Calculated properties

When Al6 Co1 Cu3 Ni2 in Pm, #6 is calculated with PET-OMat-S (machine-learned potential) (remark: without LO-TO splitting), the maximum zone-center phonon frequency (no LO-TO splitting) is 346 1/cm.

When Co1 In5 Pd4 in P4/mmm, #123 is calculated with BEEF-vdW, the cell volume per atom is 17.9 Å3/atom.

When La7 O12 Y1 in Pm, #6 (+0.8% biaxial strain in the (001) plane) is calculated with HSE06 hybrid DFT, the longest La–neighbour distance in the first coordination sphere is 2.812 Å and the lattice strain perpendicular to the (001) planes is -0.601 %.

When Cl6 Cr1 Rb1 V1 in P3̄1c, #163 (+1.5% biaxial strain in the (0001) plane, other dimensions held) is calculated with r2SCAN meta-GGA, the maximum local spin moment is 3.127 μ_B, the ΔE vs. the undeformed cell is 2.257 meV per atom and the average of the two in-plane principal stresses (tension taken as positive) is 0.988 GPa.

We ran GGA-PBEsol on Ge4 Ni3 Pt1 in Pm, #6 (+4.5% uniaxial strain along [010]) and found that its cell volume per atom is 14.1 Å3/atom.

When Na1 O4 Sb1 Tl2 in I4̄, #82 is calculated with B1WC, the calculated energy band gap is 3.05 eV.

We ran BEEF-vdW on Bi2 Pd2 Sb1 Sn1 in Cm, #8 and found that its heat of formation is -0.24 eV/atom.

When C₂₀H₁₆Br₄FeS₈Se₈ in P1̄, #2 (-2.4% biaxial strain in the (010) plane) is calculated with SCAN+rVV10, the density of electronic states g(E) within roughly 0.4 eV on either side of the Fermi level is 0.109 states/eV per atom, the spin polarization P close to the Fermi level is -38.31 % and the maximum local spin moment is 3.784 μ_B.

When Co1 Fe1 Ni1 Pd1 in P2/m, #10 is calculated with WC, the calculated energy band gap is 0.00 eV.

We ran RPA@r2SCAN on In2BiP in P-4m2 and found that its heat of formation is -0.07 eV/atom.

When Co2 O4 Pt1 Si1 in Fmm2, #42 is calculated with GGA-PBEsol (remark: doubtful: it relaxed to a cell whose proportions differ from the given one's by over 8%), the maximum local spin moment is 2.323 μ_B.

When Co5 Ru1 W2 in Amm2, #38 is calculated with DFT-LDA (remark: doubtful: it includes the strain energy of another functional's geometry), the heat of formation is -0.15 eV/atom.

We ran HSE06 hybrid DFT on Cd1 Li2 Mg1 P2 in P4̄m2, #115 and found that its electron band mass is 0.31 m0.

We ran PET-OMat-S (machine-learned potential) on LaMnAl4 in Pmma and found that its heat of formation is -0.38 eV/atom.

When K1 O2 Ta1 in P6₃/mmc, #194 is calculated with SevenNet-0+D3(BJ) (machine-learned potential), the elastic constant C44 is 44.27 GPa, the ν (Hill average) is 0.332, the vL (polycrystal) is 5.255 km/s, the shear sound speed (polycrystalline) is 2.634 km/s and the Debye characteristic temperature from elastic data is 373.9 K.

We ran GAM on Zn2Cd2S2SeTe in Ama2 and found that its hole effective mass (harmonic mean over directions) is 0.216 m0, its median optical transition energy is 4.697 eV and its energy per atom referenced to the C2 atomic arrangement is 16.54 meV per atom.